According to r²SCAN, Mg₈Hg₃RuS₁₂ [P1, triclinic] has a volume per atom of 23.4 Å³ per atom.